With PBEsol, we obtain for a neutral vacancy on the Ga sublattice (V_Ga) (site 1 of 2) in Ga2Zn3Ge3N8 (P-4) (32-site supercell) a net spin magnetisation per cell of 3 μ_B and a maximum site-projected spin moment of 0.484 μ_B.
Calculations on Br on the O site (Br_O) (site 1 of 3) in moganite (SiO2) (1 out of 24) with r2SCAN yield a net spin magnetisation per cell of 1 μ_B and a maximum site-projected spin moment of 0.138 μ_B.
Calculations on N on the B site (N_B) in Cr23C6-type Al3Co20B6 (1 out of 6) with HSE06 yield a net spin magnetisation per cell of 28.33 μ_B and a maximum site-projected spin moment of 1.753 μ_B.
With PBEsol, we obtain for Lu substituting for Zr in monoclinic ZrO2 (P21/c) (6.25% Lu) (remark: doubtful) a net spin magnetisation per cell of 0.354 μ_B and a maximum site-projected spin moment of 0.032 μ_B.
Calculations on Ta on the Mg site (Ta_Mg) in rock-salt MgSe (Fm-3m) (1 out of 27) with LDA (remark: doubtful: the moment doesn't fit the electron count, so bands are partly filled on this k-mesh) yield a net spin magnetisation per cell of 2.6 μ_B and a maximum site-projected spin moment of 1.424 μ_B.
With r²SCAN+D4, we obtain for a neutral vacancy on the Cd sublattice (V_Cd) (site 5 of 5) in Zn2Cd5S4Se3 (R3m) (42-site supercell) (remark: doubtful: the moment doesn't fit the electron count, so bands are partly filled on this k-mesh) a net spin magnetisation per cell of 0.584 μ_B and a maximum site-projected spin moment of 0.088 μ_B.
Calculations on a neutral vacancy on the Rh sublattice (V_Rh) (next to 2 Ni and 10 Rh) in NiRh7 (Fm-3m) (32-site supercell) with r2SCAN (remark: doubtful) yield a net spin magnetisation per cell of 11.65 μ_B.
With r²SCAN+rVV10, we obtain for a neutral Li interstitial defect (Li_i) in TiZr2HfO8 (P-42m) (24-site supercell) a net spin magnetisation per cell of 1 μ_B and a maximum site-projected spin moment of 0.459 μ_B.
Calculations on Br on the O site (Br_O) in 2H-AlCuO2 (P63/mmc) (1 out of 16) with PBEsol+U (remark: doubtful: the moment doesn't fit the electron count, so bands are partly filled on this k-mesh) yield a net spin magnetisation per cell of 0.501 μ_B and a maximum site-projected spin moment of 0.094 μ_B.
Calculations on N substituting for O (next to 3 Mg and 3 Zn) in MgZn3O4 (P21/m) (1 in 16) with AK13 yield a net spin magnetisation per cell of 1.002 μ_B and a maximum site-projected spin moment of 0.412 μ_B.
With PBEsol, we obtain for a neutral vacancy on the Y sublattice (V_Y) (site 1 of 3) in Y4S3O4 (Amm2) (33-site supercell) (remark: doubtful) a net spin magnetisation per cell of 0.330 μ_B and a maximum site-projected spin moment of 0.046 μ_B.
With PBEsol, we obtain for Bi on the Mg site (Bi_Mg) (site 2 of 2) in Mg2SiO4 (P-3m1) (1 out of 12) a net spin magnetisation per cell of 1 μ_B and a maximum site-projected spin moment of 0.184 μ_B.
With r2SCAN, we obtain for a neutral vacancy on the Al sublattice (V_Al) in AlB6N7 (C2) (56-site supercell) a net spin magnetisation per cell of 3 μ_B and a maximum site-projected spin moment of 0.449 μ_B.
With r²SCAN+rVV10, we obtain for a neutral vacancy on the Na sublattice (V_Na) (site 3 of 4) in TiNa4O4 (P-1) (36-site supercell) a net spin magnetisation per cell of 1 μ_B and a maximum site-projected spin moment of 0.183 μ_B.
With r²SCAN+rVV10, we obtain for a neutral S vacancy (next to 3 Cr and 1 Ga) in Cr4NiGaS8 (I-4m2) (28-atom cell) a net spin magnetisation per cell of 26 μ_B and a maximum site-projected spin moment of 2.951 μ_B.
With HSE06, we obtain for Si on the Al site (Si_Al) in Al3AgTi2 (R-3m) (1 out of 12) (remark: doubtful) a net spin magnetisation per cell of 6.475 μ_B.
Calculations on a neutral Cu interstitial defect (Cu_i) in AlGa6InN8 (F-43m) (32-site supercell) with r2SCAN (remark: doubtful) yield a net spin magnetisation per cell of 0.220 μ_B and a maximum site-projected spin moment of 0.017 μ_B.
With SCAN+rVV10, we obtain for Al on the Mo site (Al_Mo) (site 3 of 3) in a sheet of Mo3W2S2Se8 (1 out of 6) (remark: doubtful) a net spin magnetisation per cell of 1 μ_B.
Calculations on a neutral vacancy on the Ru sublattice (V_Ru) in RuMnYC2 (I-4m2) (25-site supercell) with PBEsol (remark: doubtful) yield a net spin magnetisation per cell of 2.873 μ_B.
Calculations on a neutral vacancy on the In sublattice (V_In) (site 1 of 4) in Ga3In4PAs6 (P1) (28-site supercell) with HSE06 (remark: doubtful) yield a net spin magnetisation per cell of 0.500 μ_B and a maximum site-projected spin moment of 0.299 μ_B.
Calculations on a neutral H interstitial defect (H_i) in NiSrTeO6 (P312) (27-site supercell) with PBEsol yield a net spin magnetisation per cell of 1 μ_B and a maximum site-projected spin moment of 0.698 μ_B.
With r²SCAN+rVV10, we obtain for Ge on the B site (Ge_B) in BaBF5 (Pmn21) (1 out of 4) a net spin magnetisation per cell of 1 μ_B and a maximum site-projected spin moment of 0.389 μ_B.
Calculations on Br on the O site (Br_O) (next to 1 Mg and 3 Nb) in Nb6Mg3O11 (P-3m1) (1 out of 22) with r2SCAN (remark: doubtful) yield a net spin magnetisation per cell of 0.055 μ_B and a maximum site-projected spin moment of 0.031 μ_B.
With r²SCAN+rVV10, we obtain for P on the Se site (P_Se) in In2SeS (P-6m2) (doped with 25% phosphorus) (remark: doubtful) a net spin magnetisation per cell of 0.081 μ_B and a maximum site-projected spin moment of 0.029 μ_B.